formula; space group; system; functional; remark; formation energy E_f [eV]
hexagonal MoSeTe; P-6m2; neutral selenium on the tellurium site, 24-site supercell, all Δμ = 0 relative to the elemental phases; RPBE; doubtful: it includes the strain energy of another functional's geometry; -0.71